Computed values

Within r2SCAN+U, CrIrF6 (R-3) (at 600 K) is found to have a frequency below which heat is carried (50%) of 66 cm-1 and a frequency below which heat is carried (90%) of 166 cm-1.

Within r2SCAN+U, orthorhombic TaMnSr4O8 (Cmmm) is found to have a nearest neighbours (Mn–O) of 1.94 Å, a nearest neighbours (Ta–O) of 1.96 Å and a nearest neighbours (Sr–O) of 2.42 Å.

orthorhombic BaMo2O11Se2 (Cmc2_1) was studied in r2SCAN meta-GGA (remark: signs depend on the cell's orientation), where its piezoelectric strain coefficient (d15) equals 7.8 pC/N, its piezoelectric strain coefficient (d24) equals -10.7 pC/N, its piezoelectric strain coefficient (d31) equals -0.1 pC/N, its piezoelectric strain coefficient (d32) equals -3.9 pC/N and its piezoelectric strain coefficient (d33) equals 0.0 pC/N.

bonshtedtite (Na3FeCO7P) was studied in r2SCAN+U, where its formation energy equals -2.16 eV/atom.